Computed values

## Zn–Ir pair (neutral atoms, isolated), zero of energy at infinitely separated atoms, lowest electronic state obtained
scalar-relativistic Hartree-Fock results
remark: not checked against measurements; lacks spin-orbit coupling, which matters here
two-body interaction energy at 1.6 Å separation: 13.21 eV
two-body interaction energy at 1.8 Å separation: 5.407 eV
two-body interaction energy at 2 Å separation: 1.949 eV
two-body interaction energy at 2.2 Å separation: 0.500 eV

## low-density a-InGaZnO4 (ρ = 5.53 g/cm³), Ga atom (neighbours O at 1.87, 1.87 and 1.88 Å; H at 1.57 Å; nearest metal Zn at 2.94 Å; 1.57 Å from the defect) at an O vacancy holding one H (charge -1; as H on metal; the missing O was bonded to 2 In and 1 Ga; nearest metals In at 1.9 Å, Ga at 1.9 Å, In at 2.1 Å, Zn at 3.9 Å and Zn at 3.9 Å)
r²SCAN results
remark: such values missed their lab check; a learned potential made the glass; metals trap two of the electrons, and in HSE06 such forms are almost never as stable as charge +1; the sign means little, as η is near 1
⁷¹Ga quadrupole coupling C_Q (eQV_zz/h): -18.0 MHz
quadrupolar asymmetry: 0.95

## amorphous-phase Nb2O5, one Ar atom, bottleneck geometry for a single cell: centre to nearest atom of the empty glass 1.82 Å, ring composition 6 Nb and 6 O, shortest guest–glass separation Ar···O 2.63 Å
PBE0-D3(BJ) on r2SCAN+rVV10 geometries results
remark: not checked against measurements; a learned potential made the glass; bonds of the glass change; the top is approximate, as no saddle converged
percolation barrier for permeation through the glass, measured from the free gas: 1.90 eV
E_a for diffusion (highest transition state on the easiest route through the glass vs. the most stable site): 1.71 eV

## Ru (space group P63/mmc), adsorbed atomic H on the (0001) surface, unreconstructed, with the A step (close-packed, with a square microfacet), on the vicinal (01-19) surface with terraces 10.5 Å wide on average, between A and B steps in turn, one H per 8.1 Å of step
r2SCAN+rVV10 on rescaled PBEsol geometries results
remark: not checked against measurements; the binding is too near zero to tell its sign
step binding energy (most stable step site vs. most stable terrace site, positive if the step is favored): 0.01 eV
shift in step-edge energy per unit length for terrace-to-step transfer of hydrogen: -1 meV/Å
dilute-limit Boltzmann estimate of log10(best step site occupancy/best terrace site occupancy) at 25 °C: 0.1
dilute-limit Boltzmann estimate of log10(best step site occupancy/best terrace site occupancy) at 200 °C: 0.1
dilute-limit Boltzmann estimate of log10(best step site occupancy/best terrace site occupancy) at 400 °C: 0.1

## polar orthorhombic ZrO2 (space group 29) with cation-site Y at 6.25% and compensating O vacancies on 1.56% of the O sublattice, uniform cation-plane-crossing switching path through Pbcm (oxygen crosses), (111) film, ε_biax = -2%, one quasirandom Zr30Y2O63 cell
r²SCAN results
remark: the same calculation in r2SCAN+rVV10 missed its lab check; real films switch at far lower fields
intrinsic coercive field from the maximum slope of the switching path, forward: 14.4 MV/cm
intrinsic coercive field from max. dE/dP along the path, backward switching: 13.7 MV/cm

## CoAl(110) slab, Al/Co-terminated, with adsorbed atomic O
rev-vdW-DF2 results
minimum adsorbate–surface O–Al distance: 1.82 Å
minimum adsorbate–surface O–Co distance: 1.94 Å

## (La, F) co-doped anatase TiO2 (1 La_Ti + 1 F_O in 8 f.u.), clamped single-domain crystal at 0 K, lowest-energy atomic arrangement found, optimized at zero stress, space group Cm, referred to ideal anatase axes a ≤ b
r2SCAN+rVV10 with PBEsol's Born charges and ε∞ results
remark: this method missed its lab check; functionals give different space groups; the cell is polar, so this may be a frozen ferroelectric's response
large-signal ε_r (E ∥ b, ±1 MV/cm): 103
induced polarization ΔP along b at E = 1 MV/cm: 9.00 μC cm⁻²
stored energy density ∫E dP from 0 to 1 MV/cm along b: 3.63 J/cm³

## the reaction PhMe* → cyclo[C(CH2)CHCHCHCHCH]* + H* on Mo(110)
rev-vdW-DF2 results
remark: this method missed its lab check
activation energy (E_a) relative to the adsorbed reactant state: 0.24 eV
transition-state energy relative to the gas-phase reactant: -2.34 eV

## aqueous [Si(C2H3O2)(OH)3], tetrahedral, singlet, ligand bound by 1 carboxyl O; ligand, in any protonation state: acetate
ωB97M-V/SMD//B3LYP-D4 with no outer waters results
Wiberg bond order of the Si–O(carboxyl) bond: 0.61
min. Si–O(hydroxo) Wiberg bond order (WBO): 0.77
highest Wiberg bond index (WBI) between Si and a hydroxide ligand: 0.78

## MgO in the rock-salt structure with Be occupying 4 of the 16 Mg sites in the cell, single SQS, (111) film under -1% biaxial strain, space group P1, pseudocubic axes a ≤ b ≤ c
PBEsol on r2SCAN+rVV10 geometries results
remark: not checked against measurements; for one orientation of the dopants
average Born effective charge of O along the a axis: -1.94 e
average Born effective charge of O along the b axis: -1.95 e
average Born effective charge of O along the c axis: -1.94 e

## substitutional C at the O site in amorphous HfO2 between two Ru(0001) electrodes, 1.3 Å from the terminating plane of the electrode at interface 1, local bonding 3 Hf + 1 Ru, density per area 10.5×10¹³ cm⁻²
LAK results
remark: one site in one model; the defect moves or rebonds away from this site; includes another atom's leaving its site
Bader electrons gained by the electrode from the defect: -0.05
net atomic charge of C from Bader analysis: -1.21 e

## an isolated pair of neutral Nb and Au atoms, lowest electronic state found, the interaction energy over the bare nuclei's repulsion
scalar-relativistic r2SCAN results
remark: not checked against measurements
screening function at r = 0.8 Å: 0.0119
screening function at r = 0.9 Å: 0.00804
screening function at r = 1 Å: 0.00547
screening function at r = 1.1 Å: 0.00374
screening function at r = 1.2 Å: 0.00257
screening function at r = 1.3 Å: 0.00177

## an isolated pair of neutral Tc atoms, lowest electronic state found, head-on collision, by centre-of-mass energy
scalar-relativistic CCSD(T) results
remark: not checked against measurements
minimum interatomic separation R_min in a collision at 1 eV: 1.630 Å
minimum interatomic separation R_min in a collision at 30 eV: 1.323 Å
minimum interatomic separation R_min in a collision at 100 eV: 1.111 Å
minimum interatomic separation R_min in a collision at 300 eV: 0.904 Å
minimum interatomic separation R_min in a collision at 1000 eV: 0.679 Å
minimum interatomic separation R_min in a collision at 3000 eV: 0.4814 Å

## In-Ga-Zn oxide (amorphous, 2:1:2 metal atomic ratio), Zn atom (bonded to 4 O; 3.66 Å from the defect) at interstitial H (charge -1; as H on metal; nearest metals Zn at 1.8 Å, In at 1.9 Å, Zn at 2.4 Å, In at 3.3 Å and Zn at 3.4 Å)
LAK on r2SCAN geometries results
remark: such values missed their lab check; a learned potential made the glass; usually not the lowest form at this charge
⁶⁷Zn quadrupole coupling constant (C_Q): -10.9 MHz

## β-Si3N4, Zn_{Si} center, spin magnetic moments of 2 and 1 μB in charge states 0 and -1, respectively
HSE06 results
remark: from an extrapolated curve; such barriers missed their lab check, and real ones can be far lower
classical barrier to hole trapping by the defect in charge state -1, from configuration-coordinate curves: 0.00 eV
Marcus hole-capture barrier, q = -1: 0.00 eV

## gas-phase ion-pair formation e⁻ + GaMe(hfac) → GaMe⁺ + hfac⁻ + e⁻, hfac: hexafluoroacetylacetonato
r2SCAN-D4//ωB97X-D3(BJ) results
remark: not checked against measurements
thermodynamic threshold (T = 0 K): 7.21 eV

## gas-phase reaction Ir(acac)(chd) → Ir(acac) + chd, acac: acetylacetonato, chd: 1,3-cyclohexadiene
PBE0-D3(BJ) results
remark: not checked against measurements
bond dissociation enthalpy at 298 K: 412.6 kJ mol⁻¹
entropy of reaction at 298 K and 1 bar: 196 J/(mol K)

## wurtzite AlN (space group No. 186), P_{N} center, +1 charge state with 1 unpaired e⁻
PBEsol results
d(P–Al) to the closest Al atom: 2.22 Å
P–Al distance to the 2nd nearest Al atom: 2.23 Å
d(P–Al) for the 3rd nearest Al atom: 2.25 Å
P–Al distance (4th nearest Al atom): 2.25 Å

## clean (001)-oriented slab of monoclinic ZrO2, etch step *Zr + *OH + HF(g) → *Zr-F + H2O(g) (HF turning OH into H2O; once the site has reacted with 1 HF), 1.07 nm² slab cell
RPBE//r2SCAN+rVV10 results
remark: not checked against measurements; the surface is metastable, as it has a lower form
E_ads of the reactant prior to reaction (more negative = stronger binding): -0.27 eV
energy change of reaction, separated reactants to products after desorption: 0.56 eV
ΔE_rxn (separated reactants → separated products, most favourable site found): -0.30 eV
E(adsorbed products) − E(separated reactants): -0.42 eV

## pristine Cu(111), reaction Hf(NMe2)4 → Hf(NMe2)3* + NMe2* (Hf(NMe2)4 = tetrakis(dimethylamido)hafnium) at a full inhibitor layer of ethanol (bound by EtOH → C2H5O* + ½ H2; 4.7 per nm²), in-plane cell area 1.48 nm²
rev-vdW-DF2//r2SCAN+rVV10 results
remark: not checked against measurements; from a constrained structure, not a true saddle; includes a rearrangement of the surface; the inhibitors move aside, over an unknown barrier
transition-state energy relative to the separated reactants: 0.83 eV
activation barrier from the adsorbed state: 1.37 eV

## Cl-terminated Si(100)-(2×1) (one Cl per dimer atom), In atom (in C2H6In; bonded to 2 C, and to Cl of the surface) of reacted InMe3 (split into C2H6ClIn (with Cl from the slab, with no bond to the surface) and CH3 (on Si)), coverage = 0.85/nm2
r2SCAN ΔSCF on r2SCAN+rVV10 geometries results
remark: not checked against measurements; other products may be lower
ΔBE(In 3d5/2) vs. In bonded to 3 C in InMe3(g): -0.09 eV
initial-state part of the In 3d5/2 shift (relative to In bonded to 3 C in gaseous InMe3): 1.08 eV
final-state (screening) part of the In 3d5/2 shift (relative to In bonded to 3 C in gaseous InMe3): -1.17 eV

## bare Mo(110) versus 4H-SiC(0001), with one H on each top Si atom, initial uptake of Mo(CO)6 with no inhibitor, at 10 Pa precursor
transition-state theory on r2SCAN+rVV10 (no better than guessing on published processes) results
remark: this method missed its lab check on sticking probabilities; first steps on ideal surfaces, not a film's selectivity; this approach missed its lab check on selectivity; uptake on H-terminated SiC may be too low; uptake on Mo(110) may be too high
log10 of the uptake rate on Mo(110) over that on H-terminated SiC (150 °C): 19.1
log10 of the uptake rate on Mo(110) over that on H-terminated SiC (250 °C): 16.0
log10 of the uptake rate on Mo(110) over that on H-terminated SiC (350 °C): 13.8

## Si(001)-(2×1):H at −3.0% in-plane strain, neutral Sb atom on Si's site, A_cell = 2.22 nm²
r2SCAN+rVV10 results
Hirshfeld charge of the Sb atom (in the top atomic layer, without that site's H): 0.07 e

## Si(001)-(2×1) with all other surface sites capped by H, reaction Ge2H6(g) → GeH3* + GeH3* (dissociative adsorption; GeH3 goes to the Si atom and GeH3 to the P atom) at the two atoms of one dimer (bare Si and bare P), in-plane supercell area 2.36 nm²
HSE06-D3(BJ)//r2SCAN+rVV10 results
remark: r2SCAN+rVV10 missed its lab check on barriers
activation energy from the adsorbed state: 0.69 eV
transition-state energy relative to the separated reactants: 0.06 eV
energetic span δE, max(E_j − E_i) with state j after state i: 0.69 eV